DFT results

formula  space group  case  experiment  functional  remark  result
ordered Ta0.2Nb0.8C  No. 166  neutral vacancy on the Nb sublattice (site 1 of 2), 40-atom cell  -  DFT (PBEsol)  -  density of states within about 0.4 eV of the Fermi level 0.322 states/eV per atom
GaRhLi2  No. 216  -  -  hybrid DFT (HSE06)  -  theoretical band gap 0.00 eV
NbNiSi  Imma  neutral Nb vacancy, 36-atom cell  -  DFT (PBEsol)  -  density of states within about 0.4 eV of the Fermi level 0.660 states/eV per atom
Zr3PbO7  No. 11  P atom occupying an O lattice site (site 6 of 7), 1 in 28  -  hybrid DFT (HSE06)  doubtful: it includes the strain energy of another functional's geometry  substitution energy 7.98 eV
La2NiAl4Ge2  I4/mmm  Y substituting for La, 1 in 8  -  optPBE-vdW  -  density of states within about 0.4 eV of the Fermi level 0.444 states/eV per atom
Zn2Pb3S2Te3  No. 8  (010) surface, 8.2 Å film  -  BEEF-vdW  doubtful: it includes the strain energy of another functional's geometry  surface energy 0.25 J/m²
ordered Zr0.75Ti0.25FeH  No. 42  -  -  SOGGA11  -  volume 11.4 Å³ per atom
MnRuCoSi  F-43m  (110) surface, 6.1 Å film  -  DFT (PBEsol)  -  theoretical band gap 0.00 eV
Sc3LaO6  No. 146  neutral vacancy on the Sc sublattice (site 1 of 3), 40-atom cell  -  DFT (PBEsol)  -  net spin moment of the cell 3 μB; largest spin moment on one atom 0.434 μB
TlGeSbBr6  No. 149  (11-20) surface, 14.3 Å film  -  HISS  -  electron affinity 3.52 eV
Ti5Cu3Al2  P3m1  -  -  HSE12s  -  density of states within about 0.4 eV of the Fermi level 0.560 states/eV per atom
VMo2CrN4  P3m1  (11-20) surface, 6.9 Å film  -  DFT (PBEsol)  -  work function 4.17 eV
Y4AgIn  P4/mmm  -  -  HISS  -  density of states within about 0.2 eV of the Fermi level 1.058 states/eV per atom
L12 Ir3Ti  No. 221  -  -  r2SCAN+SOC  -  theoretical band gap 0.00 eV
AgBrCl  No. 8  sheet, 3 layers  -  HSE06+D3(BJ)  doubtful  work function 6.70 eV
hafnium trisulphide  No. 11  Ce atom occupying a Hf lattice site, 1 in 12  -  r2SCAN+D3(BJ)  -  substitution energy -0.37 eV
YSAG (yttrium scandium aluminium garnet)  -  -  band gap = 6.0 eV (garnet, 298 K)  DFT (LDA)  -  theoretical widest gap near the Fermi level 4.246 eV; theoretical gap between filled and empty levels 4.246 eV
BiSnAg  No. 107  (100) surface, 6.7 Å film  -  DFT (LDA)  -  surface energy 0.56 J/m²
NbN  I41md  (110) surface, 6.1 Å film  -  LAK  -  electron affinity 2.66 eV
InAg2Au2  No. 160  -  -  r2SCAN+D3(BJ)-ATM  -  density of states within about 0.4 eV of the Fermi level 0.304 states/eV per atom
selenious anhydride  No. 26  -  SeO2 (P42/mbc): refractive index = 1.76 (at 589 nm)  RS-DDH  -  onset of strong absorption (10 per μm) 6.350 eV; reflectance at 589 nm 10.53 %; refractive index at 589 nm 1.960; extinction coefficient at 589 nm 0.000; refractive index at 193 nm 3.114; extinction coefficient at 193 nm 0.261
NiCuAl2  R3m  (11-20) surface, 4.1 Å film  -  r2SCAN+rVV10  -  density of states within about 0.2 eV of the Fermi level 0.670 states/eV per atom
VNb2Hf2C5  No. 166  -  -  DFT (PBEsol)  -  density of states within about 0.4 eV of the Fermi level 0.319 states/eV per atom
D019 Fe3Ga  P63/mmc  Ag substituting for Fe, 5.56% Ag  -  hybrid DFT (HSE06)  -  density of states within about 0.4 eV of the Fermi level 0.343 states/eV per atom; spin polarisation near the Fermi level -36.05 %; net spin moment of the cell 45.98 μB; largest spin moment on one atom 2.974 μB